Simulation summary

Formula; Space group; Case; Theory; Remark; Result
SrAc₂S₂H₄; I4/mmm, no. 139; (100) slab, d_slab = 6.2 Å; hybrid DFT (HSE06); -; "geometric slab thickness excluding atomic radii 5.290 Å; min. internuclear distance 2.424 Å"
K2MgCoH6; P-3m1; (11-20) surface, 5.7 Å film; DFT (r2SCAN); -; "geometric slab thickness excluding atomic radii 4.295 Å; min. internuclear distance 1.553 Å"
K2HfH6; P-62m; (10-10) surface, 21.7 Å film; hybrid DFT (HSE06); -; "geometric slab thickness excluding atomic radii 19.84 Å; min. internuclear distance 1.940 Å"
In₅As₂Sb₃; C2/m, no. 12; (100) slab, d_slab = 11.9 Å; DFT-PBEsol; -; "geometric slab thickness excluding atomic radii 11.44 Å; min. internuclear distance 2.628 Å"
hexagonal LaH₃O₃; -; (0001) slab, d_slab = 7.6 Å; hybrid DFT (HSE06); -; "geometric slab thickness excluding atomic radii 7.152 Å; min. internuclear distance 0.957 Å"
Pt-Au compound PtAu₂; P3̄m1, no. 164; (101̄0) slab, d_slab = 12.2 Å; DFT (r2SCAN); doubtful; geometric slab thickness excluding atomic radii 11.30 Å
SrMg2In6; Immm; (100) surface, 6.7 Å film; DFT (r2SCAN); doubtful: the cells may differ in a second way, such as a distortion that only some of them made, so their differences needn't come from the stated change; geometric slab thickness excluding atomic radii 4.989 Å
Fr2PtH2; I4/mmm; (100) surface, 8.8 Å film; DFT (r2SCAN); -; "geometric slab thickness excluding atomic radii 7.305 Å; min. internuclear distance 1.660 Å"